Calculated properties

| Formula | Space group | Case | Functional | Remark | Result |
|---|---|---|---|---|---|
| tetragonal barium tungstate | - | barium-site calcium, sublattice concentration 1/4 | HSE06 | - | substitution energy E_sub 0.70 eV |
| Al₆Fe | Cmcm, No. 63 | aluminum-site cadmium (site 1 of 3), sublattice concentration 1/24 | PET-OMat-S (machine-learned potential) | - | substitution energy E_sub 0.86 eV |
| CuScY (1 1 0) surface | I4mm, No. 107 | 9.4 Å thick film | PBEsol | - | density of states within about 0.2 eV of the Fermi energy 1.234 states/eV per atom |
| Zn₃Be₃SiGe₅As₁₂ | C2, No. 5 | - | r²SCAN | doubtful | m_e* 0.20 m₀ |
| Y₂LaMg₅ (1 0 0) surface | I4/mmm, No. 139 | 10.6 Å thick film | HSE06 | - | density of states within about 0.2 eV of the Fermi energy 0.867 states/eV per atom |
| CoRhNi4Si6 | I4/mmm | - | r²SCAN | - | density of states within about 0.4 eV of the Fermi energy 0.469 states/eV per atom |
| CoMo₅Ta₆ (0 0 1) surface | Immm, No. 71 | 6.7 Å thick film | HSE06 | - | net magnetic moment μ 0.13 μB/atom |
| Sn₄TiPd₃La₂ | C222, No. 21 | tin-site bismuth (site 2 of 3), sublattice concentration 1/12 | HSE06 | doubtful: it includes the strain energy of another functional's geometry | substitution energy E_sub 0.56 eV |